Computed values

| Crystal | Case | Method | Remark | Highest zone-center phonon frequency [cm⁻¹] |
|---|---|---|---|---|
| 2H-aluminium phosphide | under uniaxial strain of +2% in the [1-100] direction | BLYP | without LO-TO splitting | 407 |
| TlGaS2 | sheet | PET-OMAD-S (machine-learned potential) | without LO-TO splitting | 308 |